Task: estimate the PBEsol result for wurtzite AlN with Ca on 4.17% of the cation sites and Sn on 4.17% of the cation sites (stress-free, one quasi-random Al44Ca2Sn2N48 cell) (remark: the same calculation in r2SCAN+rVV10 missed its lab check).
Answer: electronic dielectric constant in the basal plane 4.75 and optical dielectric constant along the c-axis 4.97

Task: estimate the r2SCAN ΔSCF on r2SCAN+rVV10 geometries result for a Cl atom (bonded to S, and to Si of the surface; one of 2 alike) of intact adsorbed SOCl2 on bare Si(100), with buckled dimers (p(2×2)) (coverage 0.85 per nm²) (remark: not checked against measurements; at best metastable, as a reacted form is lower; a bond of the surface opens).
Answer: initial-state term of ΔEB(Cl 2p3/2) relative to Cl attached to S in SOCl2 gas 0.35 eV

Task: estimate the r2SCAN+rVV10 result for Sn-doped polar orthorhombic ZrO2 (Pca2₁) with Sn on 12.5% of cation sites (stress-free, one SQS (Zr28Sn4O64), homogeneous switching, polar layers become spacers and spacers become polar).
Answer: average anion displacement relative to the cations 0.524 angstrom and effective charge of an anion over its travel -1.94 e

Task: estimate the RPBE//r2SCAN+rVV10 result for the etch step (*O)SiF3 + CF2(g) → SiF3-CF2-*O (CF2 inserting into the Si-O back bond; once the site has reacted with 2 HF) on amorphous SiO2 with 4.1 OH per nm² (at a site where one Si atom starts bonded to F at 1.56, F at 1.57, F at 1.57, O at 1.60 Å, 1.45 nm² cell) (remark: not checked against measurements; one patch of a glass that a learned potential made; one site of one small amorphous model; the surface is metastable, as it has a lower form).
Answer: E_ads of the reactant prior to reaction (more negative = stronger binding) -0.05 eV, ΔE from the separated reactants to the product -0.50 eV and ΔE (separated reactants → product, best site) -0.48 eV